Crystal & System & Functional & Closest-contact distance between adsorbate H and surface Si atoms not bonded to each other [angstrom] & Largest adsorption-induced change in C-H bond length [angstrom] \\
\hline
CH$_4$ adsorbed on bare 4H-SiC(11$\bar{2}$0) & coverage 0.93 per nm², intact & r2SCAN+rVV10 & 2.22 & 0.016 \\